Simulation summary

Formula & System & Functional & Net spin on all the Si atoms [electrons] & Net spin on all the Y atoms [electrons] \\
\hline
c-Si & Y in an interstitial position, q = +2, S = 1/2, approximately C_3v symmetry & DD-PBE0 on HSE06 geometries & 0.83 & 0.17 \\